[Al(C₁₀H₁₃N₂O₈)(H₂O)] in water, octahedral, singlet, ligand bound by 2 amine N and 3 carboxyl O, protonated at carboxyl O; ligand, in any protonation state: ethylenediaminetetraacetate by B3LYP-D4/C-PCM with no outer waters → minimum Al–O_carboxyl bond distance 1.853 Å, length of the longest aluminum–carboxyl oxygen bond 1.871 Å, shortest Al–N bond length to the ligand's amine N donors 2.059 Å, maximum Al–N_amine distance 2.198 Å, aluminum–water bond length 1.891 Å